hydroxylated anatase TiO₂(001) slab with 4.7 terminally bound OH per nm² of surface, C atom (bonded to 3 H and N; 2.0 Å above the adsorbate-free surface's top heavy atom; one of 2 alike) of intact adsorbed HfCp(NMe2)3, adsorbed at a surface density of 0.78 × 10¹⁴ per cm²
functional: PBEsol ΔSCF on r2SCAN+rVV10 geometries
remark: not checked against measurements; the real surface's full reconstruction is left out; at best metastable, as a reacted form is lower
C 1s binding energy shift vs. C bound to 3 H and N in HfCp(NMe2)3 vapor: -0.51 eV

Se replacing a dangling-bond N atom whose three back-bonds go to Ga, near the Si₃N₄/Al₀.₂₅Ga₀.₇₅N interface on the polar faces of Al₀.₂₅Ga₀.₇₅N, depth 1.0 Å in the Al₀.₂₅Ga₀.₇₅N, N-polar (0001̄) face against Si₃N₄, interface 2
functional: DFT-HSE06
remark: one site in one model
net spin moment, q = +2: 0.00 μ_B
minimum bond length at the Se atom (Se–N bond), charge state +2: 1.893 Å
partial charge of the selenium atom from intrinsic atomic orbitals, charge state +2: 0.36 e

single interstitial Sb atom in a-AlN, net charge +2, Fermi energy at midgap, cell average over ground-state sites
functional: PBEsol on r2SCAN geometries
remark: not checked against measurements; a learned potential made the glass; the glass settled further in some cells
solution energy relative to bulk Sb: 2.89 eV
E_sol (ref. free Sb atom): -0.21 eV

inward transport of P at the Si-terminated C49-TiSi₂(021) surface, axes a < c < b, 1.2 P atoms/nm², from its most stable site on the surface to that up to 2.37 Å deep
functional: rev-vdW-DF2
remark: not checked against measurements; the real surface would probably be partly covered by its own adatoms; the saddle leads to a state with a displaced host atom
zero-point-exclusive overall barrier height: 3.59 eV
ΔZPE‡: 0.01 eV
rate prefactor ν at 300 °C: 1.1e+12 s⁻¹

monoclinic zirconium oxide (P2₁/c, no. 14), Arᵢ
functional: DFT-r2SCAN
remark: this charge state isn't settled
Bader charge of the Ar atom in charge state +4: -0.03 e

an SnS-type monolayer of Si2SeTe (Si and Se above, Si and Te below), uniform polarization reversal at fixed lattice, s is the path length over all atoms
functional: r2SCAN+rVV10
remark: not checked against measurements; the gap closes away from the polar form, so it's sensitive to the k-mesh
E(s = 0.16 Å) − E(s = 0): 65.0 meV per 4-atom cell
E(s = 0.3 Å) − E(s = 0): 190.9 meV per 4-atom cell
E(s = 0.47 Å) − E(s = 0): 287.1 meV per 4-atom cell
E(s = 0.63 Å) − E(s = 0): 330.2 meV per 4-atom cell
E(s = 0.78 Å) − E(s = 0): 346.7 meV per 4-atom cell
E(s = 0.96 Å) − E(s = 0): 289.2 meV per 4-atom cell

gaseous Cr(CO)4(PMe3)⁻, doublet, anion of: tetracarbonyl(trimethylphosphine)chromium
functional: ωB97X-D3(BJ)
max. Hirshfeld spin population per carbonyl ligand: 0.24
spin population on PMe₃ (Hirshfeld): 0.07

bare zinc-blende ZnS(110), surface Zn atom (bonded to 3 S, and to Br of the adsorbate; 0.1 Å below the adsorbate-free surface's top heavy atom) beside reacted HBr (split into Br (on Zn) and H (on S)), adsorbed at a surface density of 0.82 × 10¹⁴ per cm²
functional: r2SCAN+rVV10
remark: other products may be lower
shortest Zn-S bond distance: 2.31 Å
maximum bond distance r_max(Zn–S): 2.38 Å
zinc–bromine bond distance to the adsorbate: 2.43 Å

gas-phase dissociative ionization e⁻ + NbF4(NEtMe) → NbF4⁺ + NEtMe + 2 e⁻
functional: B2GP-PLYP-D3(BJ)//ωB97X-D3(BJ)
remark: not checked against measurements
minimum energy thermochemically required for the reaction at 0 K: 11.40 eV

Pd on Ta's site in amorphous Ir45Ta55, mean over sites
functional: RPBE on r2SCAN geometries
remark: not checked against measurements; a learned potential made the glass; only 2 sites gave a value
ΔE_sub, reference: bulk Pd, bulk Ta: 0.18 eV

polar orthorhombic (Pca21) Hf₀.₅Zr₀.₅O₂ with Tb on 18.8% of the cation sites and compensating vacancies on 4.69% of the O sites, fully relaxed Hf₁₃Zr₁₃Tb₆O₆₁ supercell, one special quasi-random structure
functional: DFT-r2SCAN
remark: not checked against measurements; the polar phase is strongly distorted; a more distorted form of the stress-free polar phase is lower
average ion-clamped dielectric constant ε∞: 4.67

reaction NiCl₂(gas) + 1/2 N₂H₄(gas) ⟶ Ni(solid) + 1/2 N₂(gas) + 2 HCl(gas)
functional: CCSD(T) with measured sublimation enthalpies
enthalpy change of the reaction at 298 K: -1.68 eV

amorphous In₂O₃, O atom (bonded to 4 In; 3.18 Å from the defect) at interstitial H (charge +1; as a hydroxyl; nearest metals In at 2.6 Å, In at 2.6 Å, In at 2.6 Å, In at 2.7 Å and In at 2.8 Å)
functional: DFT-r2SCAN
remark: such values missed their lab check; a learned potential made the glass
nuclear quadrupole coupling constant C_Q of ¹⁷O: 1.35 MHz
quadrupole asymmetry parameter η: 0.89

O on N's site beside O on N's site in free-standing monolayer h-BN
functional: r2SCAN+rVV10+SOC
remark: the conduction band edge is a weakly bound state; such values missed their lab check
(+2/+1) CTL below the CBM: 4.89 eV
(+1/0) CTL below the CBM: 3.24 eV
(0/-1) CTL below the CBM: 0.30 eV

uncovered (110) surface of SnO₂ with the rutile structure, ordered monolayer of the phosphonic acid C11H23O3P (R-PO(OH)2 → RPO3H* + H*, R = undec-10-enyl, H* on a surface anion), 2.33 molecules/nm², 1 per cell
functional: BEEF-vdW on rev-vdW-DF2 geometries
remark: not checked against measurements; sensitive to the slab's thickness; protons moved, so the layer isn't quite the equation's product
monolayer formation energy per molecule from the uncoated substrate and the vapor (negative values favorable): -3.74 eV

ferroelectric orthorhombic hafnium dioxide, nearest-neighbor Ti(Hf)–Hᵢ pair, charge +2, spin 1/2, about C1 symmetry, nucleus: H with 1 O at 0.97 Å, 1 Ti at 2.33 Å and 1 Hf at 2.48 Å, part of the defect, 3.38 Å from the atom with the most spin
functional: PBEsol on HSE06 geometries
remark: the electron may be partly the host's own
isotropic hyperfine constant a of the ¹H nucleus: -0.22 MHz
¹H dipolar hyperfine coupling T (A∥ = a_iso + 2T): 1.53 MHz
spin density integrated over the atom's Voronoi cell: 0.000 electrons

a single Co adatom on Co(0001) with Ga in a quarter of its top layer
functional: RPBE
remark: the same calculation in r2SCAN+rVV10 missed its lab check on metal adatoms; the added element's arrangement is assumed
ΔE_ads from the free atom (negative = exothermic): -3.226 eV

amorphous InGaZnO_x (In/Ga/Zn molar ratio 1/3/6), Zn atom (bonded to 3 O and 1 H; to 4 O without the defect; 1.93 Å from the defect) at an O vacancy holding one H (charge -1; as H on metal; the missing O was bonded to 1 Ga and 2 Zn; nearest metals Ga at 1.8 Å, Zn at 1.9 Å, Zn at 2.5 Å, Ga at 2.9 Å and Zn at 3.4 Å)
functional: LAK on r2SCAN geometries
remark: such values missed their lab check; a learned potential made the glass; it may ionize in a larger cell; metals trap two of the electrons, and in HSE06 such forms are almost never as stable as charge +1
⁶⁷Zn quadrupolar coupling constant C_Q: 31.0 MHz

surface reaction SiH₃N(CH₃)₂(a) → N(CH₃)₂(a) + SiH₃(a) on Si-terminated CoSi₂(111) with Co preadsorbed at 5.4 atoms nm⁻², 1.12 nm² surface supercell
functional: rev-vdW-DF2
N-Si bond length in the transition state (breaking bond): 3.08 Å
absolute value of the transition-state imaginary frequency, frozen slab: 185 cm^-1
total net Bader charge of the adsorbed species in the TS geometry: -0.13 e
zero-point vibrational energy correction to the forward reaction barrier: -0.08 eV

Si(100)-(2×1) surface with all dimers doubly occupied by Br (one per dimer atom), one impact of a neutral 25 eV Ne atom, at the instant of maximum force on the projectile, normal incidence onto a 0 K slab, aimed 0.1 Å from the highest Si, flight line 0.77 Å from Br (2.1 Å above the top) and 0.10 Å from Si (at the top)
functional: PBEsol on r2SCAN geometries
remark: not checked against measurements; one trajectory, not a mean
potential energy relative to the slab at rest and the projectile at infinity: 14.25 eV

hexagonal GaN, Tc on Ga's site, charge +1, spin 1/2, about Cs symmetry, nucleus: Ga with 4 N at 1.94 to 1.97 Å, 3.28 Å from the atom with the most spin, mean of 2 alike
functional: DFT-HSE06
remark: the isotropic part lacks core polarization
gallium-69 contact hyperfine constant: 6.24 MHz
axial hyperfine coupling constant b of ⁶⁹Ga (with A∥ = a + 2b): 1.51 MHz

single interstitial W atom in a-Mo₂C, largest interstitial voids as initial sites, relaxed, arithmetic mean over sites
functional: PBEsol on r2SCAN geometries
remark: not checked against measurements; a learned potential made the glass
solution energy relative to bulk W: 1.23 eV

diamond-cubic Ge (Fd-3m), S on Ge's site next to interstitial H, at the measured lattice, charge +1, C3v symmetry, local vibrational mode: the 2nd highest of 3, a bend or wag of H across its bond to Ge, 2-fold degenerate
functional: DFT-r2SCAN
remark: the cell may be too small
H→D isotope shift of the defect's harmonic vibrational frequency: -150.5 cm^-1
harmonic frequency ratio r = ω(H)/ω(D) for deuterium substitution of the defect's hydrogen: 1.386

Pca2_1 Hf₀.₅Zr₀.₅O₂(111) ferroelectric capacitor with Ir(111) electrodes under short-circuit boundary conditions, 6 cation planes thick, ordered alloy, fcc Ir strained to fit the film, abrupt single-domain model, polarization counted from cubic fluorite, with 1/2 O added for each outermost cation at its top interface, polarized toward the top interface
functional: RPBE on r2SCAN+rVV10 geometries
remark: not checked against measurements
electron barrier shift ΔΦe at the upper interface (nonstoichiometric minus stoichiometric): 0.31 eV

reaction Co(SiH₃)(CO)₃(g) + e⁻ → Co(CO)₃⁺(g) + SiH₃(g) + 2e⁻
functional: CCSD(T)//ωB97X-D3(BJ)
remark: not checked against measurements; a large triples correction
minimum energy thermochemically required for the reaction at 0 K: 10.00 eV

reaction Ir(EtCp)(chd)* → Ir(EtCp)* + chd* on Ir(111) precovered with 5.6 CO per nm², 1.61 nm² cell, chd: 1,3-cyclohexadiene
functional: harmonic transition-state theory on optB88-vdW//rev-vdW-DF2
remark: the same calculation in rev-vdW-DF2 missed its lab check on clean surfaces' barriers; the barrier may be too high, as the path starts above the reactants' lowest state; any barrier to entering the layer is left out; DFT didn't follow the whole path; may be too fast, as any rise to the separated fragments isn't counted
base-10 logarithm of the reaction probability per incident gas molecule at 300 °C, if not blocked by the layer: -4.9

otherwise H-covered 3C-SiC(001)-2×1, reaction H(g) + CH3* → CH4(g) (abstraction by a radical) at a surface Si atom, a neighbouring Si bears H, 1.52 nm² cell
functional: RPBE//r2SCAN+rVV10
remark: not checked against measurements
energy change on going from the separated reactants to the separated products: -1.66 eV
reaction energy to the adsorbed product state, referenced to the separated reactants, before desorption: -1.61 eV
ΔE_des of the gaseous product: -0.04 eV

Ge dangling bond (backed by three Si) with added OH near the interface of SiO2 on relaxed Si0.75Ge0.25(001), 0.6 angstroms inside the Si₀.₇₅Ge₀.₂₅ from interface 2
functional: HISS
remark: one site in one model; the site was built around H, so may be tight; a lower structure may be missing; not checked against measurements
E_bind (>0 = bound) relative to free OH•, charge 0 before and after: 3.71 eV
Eb(OH) relative to the isolated OH radical, Eb > 0 if bound, EF = EV of Si₀.₇₅Ge₀.₂₅: 3.71 eV
binding energy relative to an isolated OH radical (positive if bound), EF at the middle of the Si₀.₇₅Ge₀.₂₅ gap: 3.70 eV
OH binding energy (positive = bound), free-radical reference, Fermi level at the bottom of the Si₀.₇₅Ge₀.₂₅ conduction band: 3.07 eV

near-interface Ge dangling-bond defect backed by one Ge and two Si at SiO₂ on relaxed Si₀.₅Ge₀.₅(001), 0.5 Å into the Si0.5Ge0.5 from interface 2, total charge 0, reaction: Ge• + HCl → Ge-Cl + H
functional: DFT-HSE06
remark: one path at one site in one model; not checked against measurements
ΔE of reaction, isolated reactants to isolated products: 1.30 eV

α-cristobalite SiO₂(101) surface with 4.9 single silanol groups per nm², band of the O-H stretch of weakly hydrogen-bonded OH bonded to Si (the higher in wavenumber of 2 such; 2 modes per cell) at the reacting site before the step O-H* + Hf(MeCp)2Me(OMe) → O-Hf(MeCp)2Me* + MeOH, 1.6 nm² supercell
functional: DFT-PBEsol
remark: such values missed their lab check in r2SCAN+rVV10
mean harmonic wavenumber weighted by IR intensity: 3587 cm^-1

surface reaction HCOOH_ads → CHOH_ads + O_ads on Mo(110) with 7.1 × 10¹⁴ cm⁻² of preadsorbed CO, 1.12 nm² surface supercell
functional: rev-vdW-DF2
remark: this method missed its lab check on clean surfaces' barriers; the barrier may be far too high, as the top wasn't joined to the reactant; any barrier to entering the layer is left out; no saddle, as the path falls straight to the products
E_max of the proposed path vs. gas-phase reactant: -1.11 eV

amorphous ternary oxide containing indium and zinc in a mole ratio of 1 to 5, Zn atom (bonded to 5 O; to 4 O without the defect; 3.14 Å from the defect) at an O vacancy (charge +2; the missing O was bonded to 1 In and 2 Zn; nearest metals In at 2.1 Å, Zn at 2.3 Å, Zn at 2.4 Å, Zn at 3.1 Å and Zn at 3.1 Å)
functional: HSE06 on r2SCAN geometries
remark: such values missed their lab check; a learned potential made the glass
⁶⁷Zn quadrupolar coupling constant C_Q: 20.1 MHz